Computed values

Compound & Space group & Case & Theory & Remark & Total magnetic moment per atom [Bohr magnetons per atom] & measured \\
\hline
Ag1 Ni1 Pt2 & - & (11-20) thin film, t ≈ 8 Å, outermost Ag atoms replaced with Zn & r2SCAN & - & 0.4 & - \\
Mg2InRu3Co6C3 & C2/m & - & PBEsol & - & 0.3 & - \\
Fe1 Mn1 Ta2 & Fm-3m, cubic & - & mBEEF & - & 0.3 & - \\
(100) Eu1 Ge1 Li2 S4 surface & I-42m, tetragonal & 13.0 Å thick layer & HSE06 & - & 0.9 & - \\
Br6 Cu1 Li1 Ru1 & R3, rhombohedral & - & HSE06 & - & 0.2 & - \\
MgLa2MnO6 & R-3 & - & r2SCAN+rVV10 & - & 0.3 & - \\
Zr2Fe3Si & P63/mmc & (10-10) surface, 12.8 Å film & N12 & - & 0.7 & - \\
CrGaSe3 & Cmc21 & sheet, 2 layers & LDA & - & 0.6 & - \\
F5 Rb2 Ti1 & Immm, orthorhombic & - & HSEsol & - & 0.1 & - \\
Eu2 H6 Ru1 & Fm-3m, cubic & - & HSE06 & - & 1.6 & - \\
Cr4SnS8 & F-43m & (001) surface, 15.0 Å film & LDA & - & 0.9 & - \\
Ge1 Mn3 & Fm-3m, cubic & - & r2SCAN+rVV10 & doubtful: the cells may be in different spin or electronic states, so their differences needn't come from the stated change & 2.5 & Ge1 Mn3 (D0_22, I4/mmm): saturation moment per atom = 0.23 μB (298 K, composition Mn3.4Ge) \\
Cr1 Ge1 & - & (10-10) thin film, t ≈ 12 Å, outermost Ge atoms replaced with Pb & BEEF-vdW & doubtful & 0.1 & - \\
(001) Ni1 Pd2 surface & I4/mmm, tetragonal & 21.8 Å thick layer & WC & - & 0.5 & - \\
Co3 Cr2 Ir3 & Fmmm, orthorhombic & - & PBEsol & doubtful & 0.0 & - \\
η-Mn3N2 & I4/mmm & - & r2SCAN & not the ground state & 2.1 & - \\